First-principles data

Task: estimate the PBEsol ΔSCF on r2SCAN+rVV10 geometries result for a surface Mo atom (bonded to 10 Mo, and to O of the adsorbate; level with the adsorbate-free surface's top heavy atom; one of 3 alike) beside intact adsorbed CF3COOH on bare Mo(110) (coverage 0.89 per nm²) (remark: its lab check passed, but had no case like this).
Answer: Mo 3d5/2 binding energy (referenced to the Fermi level, calibrated to one measured line) 227.83 eV and binding energy offset of the molybdenum 3d5/2 photoemission peak from the substrate's own peak -0.06 eV